Compound & Space group & Method & Net magnetic moment [μB per atom] \\
\hline
indium gallium oxide (In$_{3}$GaO$_{6}$) & R$\bar{3}$, no. 148 & r²SCAN & 0.0 \\